First-principles data

ZnF$_{2}$(110) with one added ZnF$_{2}$ unit, ligand transfer F* + SiCl2(CH3)2 → Cl* + SiFCl(CH3)2, which hands Cl to the added Zn atom (originally bonded to 5 F), lateral cell area of 1.65 nm² by r2SCAN+rVV10 (remark: the product has a lower form) -> new chlorine–zinc bond length in the product 2.09 Å